Simulation summary

[r2SCAN+rVV10] Ba2Cu2HfS5 (C2/m): mean atomic volume = 21.8 Å³ per atom
[r²SCAN] zincite (zinc oxide), non-spin-polarized: calculated smallest direct band-gap energy Eg,dir = 1.24 eV [lab value: ZnO (adamantine, P63mc): band gap = 3.3 eV (300 K)]
[HSE] Li3CrV2O6 (C2/m): calculated smallest direct band-gap energy Eg,dir = 2.91 eV
[r2SCAN+rVV10] InSn2Bi (Pmmn), (010) surface: WF = 4.10 eV
[r²SCAN] Cs2ZnSnTe4 (I-42m), (100) surface: surface formation energy = 0.19 J m-2
[r²SCAN] GdCu5In (Pnma): formation enthalpy = -0.23 eV per atom
[r²SCAN] Na8Si7O18 (R-3m), (11-20) surface (remark: perhaps lowered by a distortion): surface formation energy = 1.99 J m-2
[r²SCAN] Ti2NbZn (Fm-3m), (110) surface: surface formation energy = 1.94 J m-2
[r²SCAN] Ba2NiScPO3 (P4/nmm), neutral V_O defect: vacancy-induced change in total magnetic moment = 0.93 Bohr magnetons
[r²SCAN] RuTaO4 (I41md): bulk modulus B = 253 GPa
[r2SCAN+rVV10] Sr2Rh2Ga (C2/c), (11-1) surface: WF = 2.65 eV
[r2SCAN+rVV10] GaSiO3 (P1): mean atomic volume = 14.4 Å³ per atom
[G0W0 with spin-orbit coupling] SrWN3 (P1): calculated band gap Eg = 1.98 eV
[r²SCAN] Y2Ru (I4/mcm), species: H2: energy released on H2 uptake = 2.09 eV per molecule, first-step H2 uptake by mass = 0.36 %
[an optimally tuned hybrid (PBE-based)] LiNbO3-type lithium tantalate: tuned fraction of short-range exact exchange = 25.7 %, mean-square spread of the Wannier orbital chosen for optimal tuning = 1.07 Å²
[r2SCAN+rVV10] Cs2NaVO4 (P21/m): formation enthalpy = -2.44 eV per atom
[LDA] ZrZn (Pm-3m), (211) surface: surface formation energy = 2.04 J m-2
[r2SCAN+U] galaxite (manganese aluminate): fully quasiharmonic direction-averaged coefficient of linear thermal expansion at room temperature (r²SCAN+U) = 5.8 10⁻⁶/K, r²SCAN+U fraction of the positive part of CTE(300 K) compensated by modes with γi < 0 = 4 % [lab value: linear thermal expansion coefficient = 7.18 10⁻⁶/K (spinel)]
[a fit to the RPA's screening (on r2SCAN's bands)] InSbS4 (P2/m): screening parameter = 1.27 Å⁻¹
[the study of a defect (r2SCAN+rVV10, against HSE06's band edges)] Al2BiP (I-42d), interstitial Cd: defect formation energy for a midgap Fermi level, minimized over the allowed atomic chemical potentials = 2.36 eV, ΔEf of the interstitial (EF at mid-gap, μ of the pure element) = 2.36 eV
[r2SCAN+U] magnesium arsenate (Mg3(AsO4)2) (Cmce): mean atomic volume = 10.7 Å³ per atom
[HSE] BiScSe3 (R3m): calculated band gap Eg = 1.51 eV
[r²SCAN] CaPd4P3 (P4/mmm): volumetric mass density = 7.19 g/cm3, formation energy with respect to competing phases = 39 meV per atom, energy of cohesion = 4.32 eV per atom, electronic DOS g(EF) = 0.50 per eV per atom
[G0W0 with spin-orbit coupling] Tl2PbZrS4 (C2/c): calculated band gap Eg = 1.53 eV